{"formula": "N2 on hydroxyl-covered wurtzite ZnO (10-10) with μ1-OH, bridging OH and H2O densities of 3.0, 3.0 and 3.0 nm⁻², respectively", "case": "coverage 0.75 per nm², intact", "xc": "RPBE-D3//r2SCAN+rVV10", "remark": "not checked against measurements", "adsorption energy (negative if bound) [eV]": -0.17}
{"formula": "ferroelectric orthorhombic ZrO2", "case": "Ar interstitial", "xc": "HSE06", "remark": "the carriers may be the host's own; a lower state may be missing; a charge may not be stable; this method missed its lab check on levels", "emission width at 300 K (hole capture at charge -1) [eV]": 0.66}
{"formula": "wurtzite ZnO with Li on 4.17% of the cation sites and Y on 4.17% of the cation sites", "case": "stress-free, one quasi-random Zn44Li2Y2O48 cell, single domain", "xc": "HSE06", "remark": "not checked against measurements", "elastic constant C11 [GPa]": 197, "elastic constant C12 [GPa]": 112, "elastic constant C13 [GPa]": 100, "elastic constant C33 [GPa]": 187, "elastic constant C44 [GPa]": 41}
{"formula": "reaction Ru(acac)3* → Ru(acac)2* + acac* on Ru(0001) precovered with 3.8 NH per nm²", "case": "1.59 nm² cell, acac: acetylacetonate", "xc": "optB88-vdW//rev-vdW-DF2", "remark": "the same calculation in rev-vdW-DF2 missed its lab check on clean surfaces' barriers; the barrier may be too high, as the path starts above the reactants' lowest state; any barrier to entering the layer is left out; DFT didn't follow the whole path", "energy of the transition state relative to the gas-phase reactant [eV]": -1.68}
{"formula": "alpha-quartz SiO2", "case": "missing O atom, net spin 1 μB at charge +1 and 0 μB at charge 0, in a metastable form at charge +1", "xc": "DD-r2SCAN", "remark": "one charge is never the lowest (negative U); such values missed their lab check", "relaxation energy (charge +1, from the geometry of charge 0) [eV]": 2.03, "Huang Rhys factor (charge +1, from the geometry of charge 0)": 48, "effective phonon energy (charge +1, along the +1/0 configuration coordinate) [meV]": 37, "relaxation energy (charge 0, from the geometry of charge +1) [eV]": 2.49, "Huang Rhys factor (charge 0, from the geometry of charge +1)": 42, "effective phonon energy (charge 0, along the +1/0 configuration coordinate) [meV]": 55}
{"formula": "alpha-GeTe", "case": "Zn interstitial, with the pure elements as reservoirs", "xc": "r2SCAN+rVV10 with HSE06 band edges", "remark": "a lower state may be missing; not checked against measurements", "formation energy with Fermi level in mid gap [eV]": 1.42, "most stable charge with Fermi level in mid gap [e]": 2}
{"formula": "wurtzite AlN", "sg": "P63mc", "case": "Mg migration by the vacancy mechanism, path: the lowest for long-range travel within one plane, on Al's site, paired with a vacancy of Al, charge -4", "xc": "PBEsol", "remark": "the pair may not be bound; a rival form or path lies close; not checked against measurements", "migration volume (positive if pressure raises the barrier) [Å³]": -2.0, "slope of the migration barrier with tensile biaxial strain in the (001) plane [meV/%]": 83, "slope of the migration barrier with tensile strain under uniaxial stress along [100] (minimum over orientations) [meV/%]": -34, "slope of the migration barrier with tensile strain under uniaxial stress along [100] (maximum over orientations) [meV/%]": 122}
{"formula": "electron-impact fragmentation of SiCl2Br gas into the cation SiClBr⁺ and the atomic anion Cl⁻", "xc": "PBE0-D3(BJ)//ωB97X-D3(BJ)", "remark": "not checked against measurements", "thermochemical threshold energy at 0 K [eV]": 8.75}
{"formula": "gas-phase dissociative ionization e⁻ + TiCl(OEt) → Ti(OEt) + Cl⁺ + 2 e⁻", "xc": "CCSD(T)//ωB97X-D3(BJ)", "remark": "not checked against measurements; a ground state's spin is unsure", "thermochemical threshold energy at 0 K [eV]": 18.36}
{"formula": "SiO2 on Si(110)", "case": "O atom (bonded to 2 Si at 1.59 to 1.72 Å with an angle of 131°; 2.3 Å from the defect's centre; 1.2 Å into the amorphous SiO2 from the interface) at interstitial H (charge -1; 0.1 Å into the Si from the interface) in a stack", "xc": "HSE06 ΔSCF", "remark": "atoms' shifts narrowly missed their lab check; one small model of the interface", "core-level O 1s binding-energy shift (relative to the same atom without the defect) [eV]": -1.31}
{"formula": "gas-phase dissociation GaMe(tBu) → GaMe + tBu", "xc": "CCSD(T)//ωB97X-D3(BJ)", "remark": "not checked against measurements", "bond dissociation energy at 0 K [eV]": 1.00}
{"formula": "cubic Y2O3", "sg": "Ia-3", "case": "interstitial O, charge +2", "xc": "r²SCAN", "Bader charge of Y (mean over 2 atoms 3.6 Å from the defect's centre) [e]": 2.20, "Bader charge of Y (one atom 3.8 Å from the defect's centre) [e]": 2.19, "Bader charge of O (one atom 3.8 Å from the defect's centre) [e]": -1.46}